Crystal & Symmetry & Theory & Hole effective mass (harmonic mean over directions) [mₑ] & VRH shear modulus G [GPa] & VRH Young's modulus [GPa] & Polycrystalline Poisson's ratio ν (Hill average) & Polycrystalline P-wave velocity [km s⁻¹] \\
\hline
Lu₂LiO₃H & Immm, #71 & DFT (PBEsol) & 0.742 & 113.0 & 275.6 & 0.220 & 5.601 \\